Calculated properties

Q: What does r2SCAN+U give for CaInNpCl6 in P-31c, #163?
A: The formation energy is -2.17 eV/atom.

Q: What does r2SCAN+U+rVV10 give for CrSO4·5H2O in P-1, #2?
A: The formation energy is -1.27 eV/atom.

Q: What does r2SCAN give for Sc3HfGeSi7 in Pmm2?
A: The formation energy is -0.53 eV/atom.

Q: What does r2SCAN+rVV10 give for Y6NiI10 in P-1?
A: The formation energy is -1.41 eV/atom.

Q: What does r2SCAN+rVV10 give for KNaLaCl5 in C2/c, #15?
A: The formation energy is -2.44 eV/atom.

Task: estimate the r2SCAN result for YNi4Ga in P-6m2, #187.
Answer: formation energy -0.42 eV/atom

Task: estimate the r2SCAN result for Na3Sm2YS6 in C2/m, #12.
Answer: formation energy -2.12 eV/atom

Q: What does r2SCAN give for Y6RuPd5 in Cmmm, #65?
A: The formation energy is -0.80 eV/atom.

Task: estimate the r2SCAN result for RuPtAl2 in Fm-3m, #225.
Answer: formation energy -0.97 eV/atom

Task: estimate the r2SCAN result for Fe2Ni9Au in P4/mmm, #123.
Answer: formation energy -0.05 eV/atom

Q: What does r2SCAN+U give for Rb4Np3PuO12 in C2/m?
A: The formation energy is -2.90 eV/atom.

Task: estimate the r2SCAN+rVV10 result for RbNaAuAs in P21/m, #11.
Answer: formation energy -0.54 eV/atom

Q: What does r2SCAN give for Ca2B8O13(OH)2 in P-1, #2?
A: The formation energy is -2.62 eV/atom.

Q: What does r2SCAN+rVV10 give for K3Y2CrSe6 in C2/m?
A: The formation energy is -1.71 eV/atom.

Q: What does r2SCAN give for Sc2As in Pnma, #62?
A: The formation energy is -1.07 eV/atom.

Task: estimate the r2SCAN+rVV10 result for C10H16BrN2O2S4Sb in P-1, #2.
Answer: formation energy -0.19 eV/atom

Task: estimate the r2SCAN result for Na2NiVS4 in P-1, #2.
Answer: formation energy -1.05 eV/atom

Q: What does r2SCAN+U give for SrRhPuO6 in P-31c, #163?
A: The formation energy is -2.23 eV/atom.

Task: estimate the r2SCAN result for Al6Am4O12Te in I-43m.
Answer: formation energy -3.06 eV/atom

Task: estimate the r2SCAN result for MoFeP in P21/m, #11.
Answer: formation energy -0.43 eV/atom

Q: What does r2SCAN+rVV10 give for Tl2NbOF5 in I4mm, #107?
A: The formation energy is -2.70 eV/atom.

Q: What does r2SCAN give for CrNi6Pt2 in C2/m, #12?
A: The formation energy is -0.08 eV/atom.

Q: What does r2SCAN give for Ni2PdZn4 in I4/mmm, #139?
A: The formation energy is -0.26 eV/atom.

Q: What does r2SCAN give for Sc11Co4In9 in Cmmm?
A: The formation energy is -0.49 eV/atom.